DFT results

## 4H-SiC in P63mc, Fe on C's site, 4H polytype, quasi-cubic (k) C site, neutral, Fe relaxed off the site, like an interstitial beside a vacancy, 1e20 defects/cm³, averaged over directions
r²SCAN + T-matrix and Boltzmann transport results
remark: this method missed its lab check
LTC at 300 K with a 20 nm boundary MFP: 22.1 W/m-K
LTC at 300 K with a 100 nm boundary MFP: 41.5 W/m-K
LTC at 300 K with a 1000 nm boundary MFP: 67.0 W/m-K